First-principles data

V-Cu-Al compound VCuAl2 (P4/mmm), lattice fixed to that of VPtAl2 | DFT-PBEsol | ρab (phonon-limited, 300 K): 12.57 μΩ·cm | phonon-limited resistivity along the c axis at 300 K: 9.813 μΩ·cm | λ: 0.142 | 300 K electron mean free path: 15.87 nm
zirconium cobalt germanide ZrCoGe2 (P4/nmm) | DFT-r2SCAN | ρab (phonon-limited, 300 K): 18.00 μΩ·cm | phonon-limited resistivity along the c axis at 300 K: 28.14 μΩ·cm | λ: 0.335 | 300 K electron mean free path: 7.166 nm
barium nickel germanide Ba2NiGe (R3m) | DFT-r2SCAN | ρab (phonon-limited, 300 K): 44.80 μΩ·cm | phonon-limited resistivity along the c axis at 300 K: 111.0 μΩ·cm | λ: 0.211
Ti-Ru-Al compound TiRuAl (P-62m) | DFT-PBEsol (remark: doubtful) | ρab (phonon-limited, 300 K): 231.8 μΩ·cm | phonon-limited resistivity along the c axis at 300 K: 118.4 μΩ·cm | λ: 1.396 | 300 K electron mean free path: 1.040 nm
lutetium gold silicide LuAuSi (P6_3mc) | DFT-PBEsol (remark: doubtful) | ρab (phonon-limited, 300 K): 57.13 μΩ·cm | phonon-limited resistivity along the c axis at 300 K: 178.4 μΩ·cm | λ: 0.260 | 300 K electron mean free path: 22.30 nm
Ru3Co2Al5 (P4/mmm) | DFT-r2SCAN | ρab (phonon-limited, 300 K): 8.739 μΩ·cm | phonon-limited resistivity along the c axis at 300 K: 17.27 μΩ·cm | λ: 0.293 | 300 K electron mean free path: 10.33 nm
Ti4AgAl5 (P4/mmm) | DFT-r2SCAN | ρab (phonon-limited, 300 K): 18.36 μΩ·cm | phonon-limited resistivity along the c axis at 300 K: 46.38 μΩ·cm | λ: 0.369 | 300 K electron mean free path: 5.610 nm
HfTiCu (P4/nmm) | DFT-r2SCAN | ρab (phonon-limited, 300 K): 28.04 μΩ·cm | phonon-limited resistivity along the c axis at 300 K: 56.08 μΩ·cm | λ: 0.307 | 300 K electron mean free path: 6.335 nm